crystal; symmetry; theory; ΔEf [eV atom⁻¹]
Sc3NiAl5; P-62m; DFT-PBEsol; -0.56